Simulation summary

Formula, Method, Remark, "Downhill hopping barrier across the step, from the upper edge [eV]", "Step-descent barrier by exchange, from the upper step edge [eV]"
single Ta adatom at a close-packed step of V(110), r2SCAN+rVV10, "this method missed its lab check on barriers; the adatom is metastable, as it's lower once it enters or rearranges the surface", 2.054, 0.236